DFT results

Compound & Space group & Case & Method & Remark & Result \\
\hline
alpha-Ga2O3 & R-3c & K on Ga's site & r2SCAN with HSE06 band edges + a polaron self-interaction correction & such peaks were too low in GaN & emission peak if radiative (electron capture at charge -1) 0.87 eV \\
ordered Mg$_{0.25}$Zn$_{0.75}$Se & P$\bar{4}$3m & interstitial Ni, ordered phase of the alloy & r2SCAN with HSE06 band edges & a lower state may be missing; such peaks were too low in GaN & emission peak if radiative (hole capture at charge 0) 1.19 eV \\
Dy$_{2}$O$_{3}$ & Ia$\bar{3}$ & Cu atom occupying a Dy lattice site, 8a site, CN = 6 (O), d$_{avg}$ = 2.28 Å & r2SCAN with HSE06 band edges & such peaks were too low in GaN; this method missed its lab check on levels & emission peak if radiative (hole capture at charge -2) 1.77 eV \\
cubic ZnS & - & interstitial W & r2SCAN with HSE06 band edges & a lower state may be missing; such peaks were too low in GaN & emission peak if radiative (hole capture at charge +1) 1.44 eV \\
h-BN & P6$_{3}$/mmc & interstitial Cu & r2SCAN+rVV10 with HSE06 band edges & a lower state may be missing; such peaks were too low in GaN & emission peak if radiative (hole capture at charge 0) 2.98 eV \\
Al$_{3}$YN$_{4}$ & Cm & Sr atom occupying an Y lattice site, ordered phase of the alloy & r2SCAN with HSE06 band edges + a polaron self-interaction correction & such peaks were too low in GaN; this method missed its lab check on levels & emission peak if radiative (electron capture at charge 0) 1.83 eV \\
ordered Ga$_{0.5}$Al$_{0.5}$Sb & P$\bar{4}$m2 & Bi atom occupying an Al lattice site, ordered phase of the alloy & r2SCAN+rVV10 with HSE06 band edges & such peaks were too low in GaN & emission peak if radiative (hole capture at charge 0) 0.55 eV \\
ordered Ga$_{0.25}$Al$_{0.75}$P & P$\bar{4}$3m & interstitial B, ordered phase of the alloy & r2SCAN with HSE06 band edges & a lower state may be missing; a charge may not be stable; such peaks were too low in GaN & emission peak if radiative (hole capture at charge 0) 1.47 eV \\
YAG (Al$_{5}$Y$_{3}$O$_{12}$) & Ia$\bar{3}$d & Be atom occupying an Y lattice site & r2SCAN with HSE06 band edges + a polaron self-interaction correction & such peaks were too low in GaN; this method missed its lab check on levels & emission peak if radiative (electron capture at charge 0) 2.98 eV \\
B-Ta2O5 & C2/c & interstitial Co & r2SCAN with HSE06 band edges & a lower state may be missing; such peaks were too low in GaN & emission peak if radiative (hole capture at charge +1) 2.28 eV \\
ordered Ga$_{0.75}$Al$_{0.25}$P & P$\bar{4}$3m & interstitial As, ordered phase of the alloy & r2SCAN with HSE06 band edges & a lower state may be missing; such peaks were too low in GaN & emission peak if radiative (hole capture at charge -1) 1.08 eV \\
ordered ZnSe$_{0.25}$S$_{0.75}$ & P$\bar{4}$3m & Au atom occupying a Zn lattice site, ordered phase of the alloy & r2SCAN with HSE06 band edges + a polaron self-interaction correction & such peaks were too low in GaN; this method missed its lab check on levels & emission peak if radiative (electron capture at charge 0) 1.59 eV \\